First-principles data

We ran TASK on interstitial H near the interface of amorphous HfO2 on amorphous In3GaZn2O8 (0.1 Å into the amorphous HfO2 from interface 2, bonded to 1 O at charge +1, bonded to 1 Hf + 1 In at charge -1) (remark: one site in one model; a metastable level in HSE06; its depth differs with its charge; the same calculation in HSE06 missed its lab check) and found that its 0/-1 CTL referenced to the VBM of amorphous In3GaZn2O8 is 0.41 eV.
We ran TASK on V_O near the a-Al2O3/a-In3GaZn2O8 interface (0.6 Å into the amorphous In3GaZn2O8 from interface 2) (remark: one site in one model; the glass itself may hold the carrier; a lower structure may be missing; the same calculation in HSE06 missed its lab check) and found that its +2/0 CTL referenced to the VBM of amorphous In3GaZn2O8 is 1.78 eV.